Simulation summary

With r2SCAN, we obtain for substitutional Ru on the Ni site at the Σ3 (112)[1-10] symmetric tilt grain boundary of CsCl-type NiAl (most stable site, one solute atom per 0.80 nm²) a shortest Ru-Al distance from the solute of 2.50 Å, a shortest Ru-Ni distance from the solute of 2.89 Å, a Bader charge of the Ru solute of -3.34 e and a Voronoi volume of the Ru solute of 12.6 Å³.
With r2SCAN, we obtain for Ru substituting for Al at the Σ3 (112)[1-10] symmetric tilt grain boundary in CsCl-type IrAl (most stable site, one solute atom per 0.88 nm²) a shortest Ru-Al distance from the solute of 2.34 Å, a shortest Ru-Ir distance from the solute of 2.60 Å, a Bader charge of the Ru solute of -0.62 e, a Hirshfeld magnetic moment of the Ru solute of 0.46 μB and a Voronoi volume of the Ru solute of 14.5 Å³.
With r2SCAN, we obtain for Ru_Sc at the Σ5 (310)[001] STGB in L1₂ Al3Sc (most stable site, one solute atom per 1.06 nm²) a shortest Ru-Al distance from the solute of 2.41 Å, a shortest Ru-Sc distance from the solute of 2.63 Å, a Bader charge of the Ru solute of -5.16 e and a Voronoi volume of the Ru solute of 12.9 Å³.
Calculations on substitutional Ru on the Al site at the Σ3 (112)[1-10] symmetric tilt grain boundary of CsCl-type RhAl (most stable site, one solute atom per 0.87 nm²) with r2SCAN (remark: a lower, rearranged form isn't counted) yield a shortest Ru-Al distance from the solute of 2.37 Å, a shortest Ru-Rh distance from the solute of 2.57 Å, a Bader charge of the Ru solute of -0.85 e, a Hirshfeld magnetic moment of the Ru solute of 0.50 μB and a Voronoi volume of the Ru solute of 14.2 Å³.